* tetragonal Ru2HfY (P4/mmm, tetragonal): OFR2 density of states within about 0.4 eV of the Fermi level 0.502 states/eV per atom
* monoclinic ZnAuNi2 (C2/m, monoclinic): PBEsol density of states within about 0.4 eV of the Fermi level 1.012 states/eV per atom, spin polarisation near the Fermi level -27.36 %, largest spin moment on one atom 0.263 μB
* SrAgCuSi2 (F222): LDA density of states within about 0.4 eV of the Fermi level 0.334 states/eV per atom
* monoclinic AlFe2Zr2 (C2/m, monoclinic): WC density of states within about 0.4 eV of the Fermi level 0.924 states/eV per atom
* rhombohedral In2B5N6P (R3m, rhombohedral): PBEsol density of states within about 0.4 eV of the Fermi level 0.182 states/eV per atom, shear modulus (Hill average) 89.23 GPa, Young's modulus (Hill average) 234.4 GPa, elastic constant C11 278.7 GPa, elastic constant C12 154.5 GPa, elastic constant C13 142.4 GPa
* Ag10InSn (C2/m): vdW-DF3-opt2 density of states within about 0.4 eV of the Fermi level 0.277 states/eV per atom
* orthorhombic ordered Sn2.5Ge0.5C2 (Imm2, orthorhombic): TASK density of states within about 0.4 eV of the Fermi level 0.075 states/eV per atom
* tetragonal InAu2O4 (I41/a, tetragonal): HSE06 density of states within about 0.4 eV of the Fermi level 0.391 states/eV per atom
* orthorhombic Mo9W2Nb (Immm, orthorhombic): r2SCAN density of states within about 0.4 eV of the Fermi level 0.535 states/eV per atom
* cubic Zr4C3P (Pm-3m, cubic): PBEsol density of states within about 0.4 eV of the Fermi level 0.242 states/eV per atom, shear modulus (Hill average) 141.3 GPa, Young's modulus (Hill average) 344.3 GPa, highest zone-centre vibration of the computed cell 507.0 cm⁻¹, energy of mixing from ZrC and ZrP in the Fm-3m structure 199.7 meV/atom, Poisson's ratio (Hill average) 0.218
* RuAl (P4/mmm): HSE12s density of states within about 0.4 eV of the Fermi level 0.624 states/eV per atom
* monoclinic Zn4Au4MgLiBa2 (C2/m, monoclinic): r2SCAN density of states within about 0.4 eV of the Fermi level 0.432 states/eV per atom
* AlB2-type scandium diboride: TM density of states within about 0.4 eV of the Fermi level 0.290 states/eV per atom
* cubic CrSe2 (chromium diselenide) (Pa-3, cubic): HISS density of states within about 0.4 eV of the Fermi level 0.173 states/eV per atom, spin polarisation near the Fermi level 73.94 %, largest spin moment on one atom 3.073 μB
* β-Nb2C (P-31m): HSE06 density of states within about 0.4 eV of the Fermi level 0.340 states/eV per atom
* Sc2TiMgN (P4/mmm): r2SCAN+D3(BJ) density of states within about 0.4 eV of the Fermi level 0.662 states/eV per atom
* tetragonal Sc2Sr3O7 (I4/mmm, tetragonal): HSE06 density of states within about 0.4 eV of the Fermi level 0.715 states/eV per atom
* monoclinic ordered Ge2.5Sn1.5C3 (Cm, monoclinic): HSE06 density of states within about 0.4 eV of the Fermi level 0.160 states/eV per atom
* rhombohedral Rh4Pt3Ir (R-3m, rhombohedral): HSE06 density of states within about 0.4 eV of the Fermi level 1.107 states/eV per atom, highest zone-centre vibration of the computed cell 239.5 cm⁻¹, energy of mixing from IrRh and PtRh in the R-3m structure 24.18 meV/atom
* Sn5ZnS3Se3 (R3), on the lattice of Cd5ZnS3Se3: r2SCAN+rVV10+SOC density of states within about 0.4 eV of the Fermi level 0.337 states/eV per atom
* orthorhombic Ag8TiHfMg2 (Immm, orthorhombic): r2SCAN density of states within about 0.4 eV of the Fermi level 0.405 states/eV per atom, highest zone-centre vibration of the computed cell 242.6 cm⁻¹, energy of mixing from MgTiAg4 and MgHfAg4 in the Cmmm structure 0.906 meV/atom
* orthorhombic ZnAl2Mo3V6 (Immm, orthorhombic): PBEsol density of states within about 0.4 eV of the Fermi level 1.031 states/eV per atom
* orthorhombic Fe2CaSi2 (Fmmm, orthorhombic): HSEsol density of states within about 0.4 eV of the Fermi level 0.451 states/eV per atom, spin polarisation near the Fermi level -16.15 %, largest spin moment on one atom 2.896 μB
* Ba2Sr2Mg4Si3Ge (I4mm): BLYP density of states within about 0.4 eV of the Fermi level 0.128 states/eV per atom
* rhombohedral ordered Ta0.75Nb0.25S2 (R-3m, rhombohedral), using the Ta3NbSe8 cell parameters: BEEF-vdW density of states within about 0.4 eV of the Fermi level 0.569 states/eV per atom
* hexagonal Ta3C2P (P63/mmc, hexagonal): N12 density of states within about 0.4 eV of the Fermi level 0.351 states/eV per atom
* monoclinic PtPd3Te4 (C2/m, monoclinic): HSE06 density of states within about 0.4 eV of the Fermi level 0.415 states/eV per atom, highest zone-centre vibration of the computed cell 173.5 cm⁻¹, energy of mixing from PdTe and PtTe in the P63/mmc structure -13.20 meV/atom
* Ba3InO (Pm-3m): LDA density of states within about 0.4 eV of the Fermi level 0.801 states/eV per atom
* tetragonal CoSn2 (cobalt distannide) (I4/mcm, tetragonal): HSE06 density of states within about 0.4 eV of the Fermi level 0.333 states/eV per atom
* trigonal NbTi5N6 (P-3m1, trigonal): AM05 density of states within about 0.4 eV of the Fermi level 0.428 states/eV per atom
* orthorhombic PbGe5SiC (Pmm2, orthorhombic): GFN1-xTB (tight binding) density of states within about 0.4 eV of the Fermi level 0.158 states/eV per atom, highest zone-centre vibration of the computed cell 481.2 cm⁻¹, energy of mixing from PbGe5Si2 and PbGe5C2 in the Pmm2 structure 89.45 meV/atom
* rhombohedral Sn3Sc3Sr2BaH3 (R32, rhombohedral): r2SCAN density of states within about 0.4 eV of the Fermi level 0.370 states/eV per atom